Calculated properties

According to DFT-r2SCAN, Ca2Ni3CuP4 in P-4m2 has a worst-axis resistivity scaling figure of merit ρ<sub>0</sub> × λ of 34.8 ×10⁻¹⁶ Ω m².

According to r2SCAN+U+rVV10, CaFe<sub>2</sub>Br<sub>8</sub> in C2/m has a mean Ca Bader volume of 13.8 Å³, a mean Fe Bader volume of 12.3 Å³ and a mean Br Bader volume of 39.4 Å³.